Computed values

monoclinic HfO2 [P21/c], Fe on Hf's site, net spin 6 μB at charge +2 and 5 μB at charge +1 by HSE06 (remark: the same atoms are lower as another defect; the spin is unsure; the host also self-traps holes; such energies were too low in their lab check) -> vertical optical ionization energy, hole to the valence band, initial charge state +2 1.48 eV
β-Si3N4 [P63/m], N_Si defect, total magnetic moment 1 μB for q = -4 and 0 μB for q = -5 by HSE06 (remark: one charge is never the lowest (negative U); the same atoms are lower as another defect; an unsure charge correction; such energies were too low in their lab check) -> vertical excitation energy from the defect level to the CBM, initial charge state -5 2.54 eV, vertical PL energy, valence band hole captured by the defect at q = -5 3.23 eV
beta-Ga2O3 [C2/m], Mn on Ga's site, on the Ga site with 6 O neighbours at a mean 2.00 Å, net spin 4 μB at charge 0 and 5 μB at charge -1 by HISS (remark: such values missed their lab check) -> vertical excitation energy from the defect level to the CBM, initial charge state -1 3.17 eV